zinc-blende GaAs (space group F-43m), B on Ga's site next to a vacancy of As, charge +3, C3v symmetry by PBEsol at r²SCAN's lattice → average B–As bond length (3 bonds of the defect B, 64-site supercell, single k-point) 2.051 Å